{"formula": "white tin (Sn)", "case": "-0.5% strain applied along the [001] axis", "xc": "LDA", "remark": "without LO-TO splitting", "ω_max(Γ) [cm^-1]": 129, "experiment": "unstrained Sn (β-Sn, I41/amd): highest zone-centre phonon 132.5 cm⁻¹ (Γ5 mode, neutron scattering)"}
{"formula": "GeSn2", "sg": "P3m1, trigonal", "case": "+3% strain applied along the [0001] axis", "xc": "PBEsol", "average DOS within approximately ±0.4 eV of the Fermi level [states/eV per atom]": 0.171, "strain energy [meV atom⁻¹]": 6.088, "tension-positive uniaxial stress [GPa]": 1.975}
{"formula": "AgInSn2", "sg": "P4/mmm, tetragonal", "xc": "HSE06", "lowest optical phonon frequency at Γ (imaginary shown as negative) [cm^-1]": 31.96}
{"formula": "Ti2Pt2InSb", "sg": "I-42d", "xc": "PET-OMat-S (machine-learned potential)", "lowest optical phonon frequency at Γ (imaginary shown as negative) [cm^-1]": 76.83, "direction-averaged lattice contribution to the thermal conductivity at 300 K [W m⁻¹ K⁻¹]": 12.02, "κph(300 K) perpendicular to the c axis [W m⁻¹ K⁻¹]": 12.56, "lattice thermal conductivity κL along c at 300 K [W m⁻¹ K⁻¹]": 10.95, "average lattice thermal conductivity of the isotopically pure crystal at 300 K [W m⁻¹ K⁻¹]": 12.17}
{"formula": "Fr4BiAsSb4", "sg": "Fmm2, orthorhombic", "xc": "r2SCAN", "remark": "without LO-TO splitting", "ω_max(Γ) [cm^-1]": 233}
{"formula": "As2S3", "sg": "C2/m, monoclinic", "xc": "HSE06+D3(BJ)", "calculated band-gap energy [eV]": 1.4, "experiment": "As2S3 (amorphous): optical gap 2.32 eV (300 K, liquid quenched)"}
{"formula": "Pt3Zn", "sg": "I4/mmm, tetragonal", "case": "in the unit cell of Ir3Zn", "xc": "r2SCAN", "ρλ along the c-axis [10⁻¹⁶ Ω m²]": 12.59}
{"formula": "ZrTi2PdO", "sg": "I4/mcm, tetragonal", "xc": "OFR2", "remark": "doubtful: it includes the strain energy of another functional's geometry", "enthalpy of formation [eV atom⁻¹]": -1.4}
{"formula": "Ti4Mo3Ir", "sg": "Pmmm, orthorhombic", "xc": "LDA", "calculated band-gap energy [eV]": 0.0}
{"formula": "Al4NAs3", "sg": "Amm2", "xc": "PBEsol", "volume per atom [Å3/atom]": 19}
{"formula": "AuAlTe2", "sg": "I-42d", "xc": "MACE-MPA-0 (machine-learned potential)", "elastic stiffness c44 [GPa]": 20.16, "polycrystalline Poisson's ratio ν (Hill average)": 0.357, "polycrystalline longitudinal sound velocity [km/s]": 3.239, "vt (polycrystal) [km/s]": 1.527, "ΘD (elastic) [K]": 162.7}
{"formula": "In2Al2AsSb3", "sg": "P-4m2", "xc": "PBEsol", "remark": "without LO-TO splitting", "ω_max(Γ) [cm^-1]": 326}
{"formula": "TiNi", "sg": "Pmma", "case": "on the lattice of TiPd", "xc": "LDA", "average DOS within approximately ±0.2 eV of the Fermi level [states/eV per atom]": 1.248, "⟨vF⟩ [10⁵ m/s]": 2.478}
{"formula": "Ta2O5", "sg": "Pbam", "xc": "PBEsol", "enthalpy of formation [eV atom⁻¹]": -2.8, "experiment": "Ta2O5 (β): formation enthalpy -489 kcal/mol, or -3.029 eV/atom (powder, 298.15 K, combustion bomb calorimetry)"}
{"formula": "Zn2P2O7", "sg": "C2/c, monoclinic", "xc": "r2SCAN", "remark": "without LO-TO splitting", "ω_max(Γ) [cm^-1]": 1221}
{"formula": "PbGe9", "sg": "I-4m2, tetragonal", "xc": "MACE-MPA-0 (machine-learned potential)", "modulus of rigidity (Hill average) [GPa]": 29.53, "Hill-averaged Young's modulus [GPa]": 76.25, "elastic stiffness c11 [GPa]": 110.2, "elastic stiffness c12 [GPa]": 27.74, "elastic stiffness c13 [GPa]": 46.45, "elastic stiffness c33 [GPa]": 86.19}
{"formula": "Ca3Sn2PbTe6", "sg": "C2/m, monoclinic", "xc": "r2SCAN-L", "enthalpy of formation [eV atom⁻¹]": -1.1}
{"formula": "NbCoPb", "sg": "F-43m", "xc": "LDA", "remark": "doubtful", "static relative permittivity": 38}
{"formula": "Al7As2Sb5", "sg": "R3m, rhombohedral", "case": "-2% strain applied along the [11-20] axis", "xc": "HSE06", "volume per atom [Å3/atom]": 27}
{"formula": "BaMgPt2O6", "sg": "Amm2, orthorhombic", "xc": "PBEsol", "volume per atom [Å3/atom]": 12}
{"formula": "HfNb2Ru3N6", "sg": "P312, trigonal", "xc": "MACE-MPA-0 (machine-learned potential)", "remark": "without LO-TO splitting", "ω_max(Γ) [cm^-1]": 444}
{"formula": "KLi2F3", "sg": "Immm, orthorhombic", "xc": "PBEsol", "lowest optical phonon frequency at Γ (imaginary shown as negative) [cm^-1]": 125.9, "average electronic part of the relative permittivity": 2.075, "mean long-wavelength refractive index": 1.440}
{"formula": "B4N2AsP", "sg": "Pm", "case": "at 4.5 GPa", "xc": "PBEsol", "volume per atom [Å3/atom]": 9}
{"formula": "Y2Ga2AlN5", "sg": "R-3m, rhombohedral", "xc": "PBEsol", "volume per atom [Å3/atom]": 11}